Within r²SCAN+D3(BJ), MoSeTe (space group Pm, no. 6) is found to have an a of 6.139 Å, a cell length b of 3.381 Å, a c lattice constant of 13.49 Å and a β angle of the conventional unit cell of 93.27 degrees. Within revTPSS, neutral v_P in pyrite PtP₂ (24-atom cell) (remark: doubtful) is found to have a total magnetization of the cell of 0.335 μB and a maximum atom-resolved spin moment of 0.068 μB.